DFT results

Al1 Ni4 Si3 Y2 (C222, #21), Bi substituting for Si (BiSi) (4-fold site), 1 out of 9 | HSE06 | ΔE_sub: 1.6 eV
C8 Nb1 Si4 Zr3 (Pm, #6) | r²SCAN+SOC | D(E) averaged from about 0.4 eV below to about 0.4 eV above EF: 0.218 states/eV per atom
VIrRhCo (P2/m) | PBEsol | D(E) averaged from about 0.4 eV below to about 0.4 eV above EF: 0.786 states/eV per atom | G_VRH: 188.1 GPa | VRH Young's modulus: 467.8 GPa | Poisson's ratio (Voigt–Reuss–Hill average): 0.244 | longitudinal sound speed in the polycrystalline material: 6.422 km s⁻¹ | shear sound speed (polycrystalline): 3.739 km s⁻¹
In1 Mg1 Zr2 (I4/mmm, #139) | PBEsol | mean atomic volume: 21 A^3/atom
Al1 Nb6 W1 (Pm-3, #200) | LDA | D(E) averaged from about 0.4 eV below to about 0.4 eV above EF: 0.840 states/eV per atom
Cu4 Rh1 Zn5 (P4/mmm, #123) | MACE-MPA-0 (machine-learned potential) | compression modulus: 121 GPa
Ni1 Pt1, (001)-cut slab, thickness ~8 Å, Co replacing the outermost Ni atoms | PBEsol | average nearest-neighbor distance ⟨dNN⟩: 2.577 Å | vertical distance between the top and bottom atoms: 5.687 Å | distance from a substituent to the closest unsubstituted atom of the slab: 2.566 Å
Cd3 O7 Zn4 (Cm, #8), neutral vacant Cd site (VCd) (site 1 of 3), 28-atom simulation cell | WC | total magnetic moment per cell: 1.947 Bohr magnetons | maximum local spin moment: 0.429 Bohr magnetons
Ag2 Ba2 S2 Se1 (C2/m, #12), (001) face, 5.9 Å slab | r²SCAN+SOC | valence band maximum below the vacuum level: 4.4 eV
ordered In0.25Ga0.75P0.25As0.75 (Amm2, #38), Si substituting for Ga (SiGa) (next to 2 As and 2 P), 1 out of 12 | HSE06 | calculated largest gap near EF: 0.592 eV | calculated HOMO-LUMO gap: 0.000 eV
Ti3Pt2NiSi3 (Imm2), (010) surface, 12.2 Å film | HISS | EA: 4.0 eV
ScHfAg (Pnma), (001) surface, 18.1 Å film | r2SCAN | surface energy per unit area: 2.2 J/m²
Al3 Ga4 Sr2 Zn1 (P-4m2, #115), neutral vacant Sr site (VSr), 30-atom simulation cell | PBEsol | D(E) averaged from about 0.4 eV below to about 0.4 eV above EF: 0.316 states/eV per atom
Ge1 Hf3 Ru4 (Pmmm, #47), Si substituting for Ge (SiGe), 1 out of 4 | r2SCAN | cell parameter a: 3.216 Å | length of lattice vector b: 4.459 Å | c lattice constant: 8.903 Å | mean dopant-site bond length (CN = 14): 2.873 Å | relative change in volume per atom: -0.405 %
L12 YPd3 (Pm-3m) | HSE06 | D(E) averaged from about 0.4 eV below to about 0.4 eV above EF: 0.285 states/eV per atom
Mo2GaC MAX phase (P63/mmc), Sn substituting for Mo, 1 in 16 | r2SCAN | ΔE_sub: 3.4 eV